First-principles data

With rev-vdW-DF2, we obtain for the band of the antisymmetric N-H stretch of NH2 bonded to two Ir (2 modes per cell) at the reacting site after the step N2H4 → NH2* + NH2* (N2H4 dissociates at its N-N bond) on bare Ir(111) (1.0 nm² cell) (remark: the product may have lower forms) an average length of the stretching bonds of 1.026 angstrom.